Calculated properties

Crystal	Space group	System	Theory	Result
WVS2Se2	P3m1, #156	+3% isotropic strain within the (0001) plane	r2SCAN+rVV10	density of states within about 0.2 eV of the Fermi level 0.144 states/eV per atom; spin polarisation near the Fermi level 15.81 %; largest spin moment on one atom 1.147 μB
In2NSb	P3m1, #156	-	r²SCAN	density of states within about 0.2 eV of the Fermi level 0.353 states/eV per atom; mean Fermi velocity 4.634 10⁵ m/s